DFT results

F on O's site in amorphous In-Zn oxide (In:Zn = 1:5), at an O site originally bonded to Zn at 2.02 Å, Zn at 2.04 Å, Zn at 2.05 Å, In at 2.30 Å by HISS (remark: a learned potential made the glass; not checked against measurements; one site in one model; the ion has left its site, so it's more like an interstitial near a neutral vacancy) => transition level below conduction band (+1/-1) -0.44 eV
an adatom of In on free-standing monolayer h-BN by r2SCAN+rVV10 + spin-orbit coupling (remark: the electrons may not be bound; the conduction band edge is a weakly bound state; such values missed their lab check) => transition level below conduction band (0/-1) 0.29 eV
amorphous indium gallium zinc oxide (In:Ga:Zn = 2:3:1 in atomic ratio) with interstitial hydrogen, realization no. 2 of the 174-atom cell by DFT-HSE06 (remark: a learned potential made the glass; not checked against measurements; the RPA puts such levels lower in energy) => transition level below conduction band (+1/-1, between each charge's most stable site, counting only the hydride at -1) -0.87 eV, transition level below conduction band (+1/-1, between each charge's most stable site) -0.64 eV
two H trapped at one O vacancy in amorphous In–Ga–Zn–O with an In:Ga:Zn cation ratio of 3:1:1, average over sites by DFT-HSE06 (remark: a learned potential made the glass; not checked against measurements; the RPA puts such levels lower in energy) => transition level below conduction band (+2/0) -0.87 eV, transition level below conduction band (+2/0, after any downhill hop at each charge) -0.69 eV
self-trapped holes (a peroxide at charge +2) in amorphous In-Ga oxide (In:Ga = 1:1), on atoms within a few Å of an O site at the top of the valence band, originally bonded to Ga at 1.85 Å, In at 2.06 Å, In at 2.16 Å by DFT-HSE06 (remark: a learned potential made the glass; not checked against measurements, and a related check on crystals missed; a single hole may be bound too weakly; one site in one model) => transition level below conduction band (+2/+1) 1.31 eV, transition level below conduction band (+1/0) 2.01 eV, transition level above valence band (+2/+1) 1.46 eV, transition level above valence band (+1/0) 0.77 eV
F on O's site in amorphous InGaZnO4 (cooled at 270 K/ps), at an O site originally bonded to Ga at 1.84 Å, Zn at 2.05 Å, In at 2.14 Å, Zn at 2.18 Å by HISS (remark: a learned potential made the glass; not checked against measurements; one site in one model) => transition level below conduction band (+1/-1) -0.55 eV
N dopant at the O site of amorphous In-Ga-O with cation ratio In:Ga = 2:1, where the host O had one 1.83 Å bond to Ga and two bonds to In of 2.11 and 2.19 Å by DD-PBE0 (remark: a learned potential made the glass; not checked against measurements, and a related check on crystals missed; a single hole may be bound too weakly; one site in one model) => transition level below conduction band (+1/0) 1.27 eV, transition level below conduction band (0/-1) 0.68 eV, transition level above valence band (+1/0) 2.03 eV, transition level above valence band (0/-1) 2.62 eV
amorphous indium gallium zinc oxide (In:Ga:Zn = 5:1:6 in atomic ratio) with interstitial oxygen, where the defect of charge 0 is a peroxide species, first O coordinated to Ga at 1.88 Å and Zn at 1.98 Å, second to Zn at 1.98 and 2.01 Å by HSE06 (relaxed in HSE06) (remark: a learned potential made the glass; not checked against measurements, and a related check on crystals missed; the RPA puts such levels lower in energy; one site in one model; includes a lasting rearrangement of the glass) => transition level below conduction band (0/-2) 0.68 eV